crystal & symmetry & functional & formation energy from the elements [eV/atom] \\
\hline
YScCmSbO7 & Imma & r²SCAN & -3.2 \\
LiHgNpCl$_{6}$ (lithium mercury neptunium chloride) & P312 & r2SCAN+rVV10 & -1.8 \\
(H$_{3}$O)$_{2}$GeF$_{6}$·2H$_{2}$O & P2$_{1}$/c & r2SCAN+rVV10 & -1.6 \\
TlCeTe$_{2}$ (thallium cerium telluride) & R$\bar{3}$m & r2SCAN+rVV10 & -1.2 \\
Cs$_{2}$SrThO$_{4}$ (cesium strontium thorium oxide) & P2/m & r²SCAN & -2.8 \\
ScHf2Zr7 & Immm & r²SCAN & 0.1 \\
Na$_{2}$Se·5H$_{2}$O & Cmcm & r2SCAN+rVV10 & -1.1 \\
intermetallic SrY$_{2}$Ag$_{2}$Al$_{7}$ & R$\bar{3}$m & r²SCAN & -0.5 \\
LuO(OH) & P2$_{1}$/m & r²SCAN & -2.8 \\
Ba$_{2}$HgO$_{2}$At$_{2}$ & C2/m & r2SCAN+rVV10 & -1.9 \\
Na$_{3}$CaCe$_{2}$S$_{6}$ (sodium calcium cerium sulfide) & C2/m & r²SCAN & -2.0 \\
Zr$_{2}$V$_{4}$Sn$_{3}$C$_{3}$ (zirconium vanadium tin carbide) & C2/c & r²SCAN & -0.5 \\
Y$_{5}$Sb$_{3}$S & P6$_{3}$/mcm & r2SCAN+rVV10 & -1.5 \\
BaSnSe2F & P4/nmm & r2SCAN+rVV10 & -1.9 \\
Cs2LaNdSe4 & P2/m & r2SCAN+rVV10 & -2.1 \\
Ca$_{3}$Ga$_{2}$Ge$_{4}$O$_{14}$ & C2 & r²SCAN & -2.4 \\
Rb2NpPu2Se6 & C2/m & r2SCAN+rVV10 & -1.8 \\
intermetallic CeV$_{2}$Al$_{20}$ & Fd$\bar{3}$m & r²SCAN & -0.2 \\
intermetallic SrPtZnAl$_{2}$ & I4mm & r²SCAN & -0.7 \\
TiAl3-type Pd$_{3}$In & - & r²SCAN & -0.5 \\
Sc6MoSb2 & P-62m & r²SCAN & -0.6 \\
Fe$_{2}$OBr$_{3}$ & C2/m & r2SCAN+U+rVV10 & -0.9 \\
Cs$_{2}$CaTe$_{2}$ (cesium calcium telluride) & Ibam & r2SCAN+rVV10 & -1.5 \\
intermetallic Dy$_{5}$Bi$_{3}$ & Pnma & r2SCAN+rVV10 & -0.9 \\